Calculated properties

Formula & Space group & Functional & Linear-in-k spin-splitting parameter of the conduction band edge from r²SCAN [eV Å] & Relative weight of the Rashba component in the r2SCAN conduction-band-edge spin texture [%] & r²SCAN single-axis weight of the spin polarisation at the bottom of the conduction band [%] & Overall weight of one spin axis in the CB-edge spin texture with the r2SCAN meta-GGA [%] & Valley splitting Δv of the valence band edge at the r²SCAN level [meV] \\
\hline
CdAlSbTe & R3m, No. 160 & r²SCAN with spin-orbit coupling & 0.15 & 100 & 50 & 50 & 0.000 \\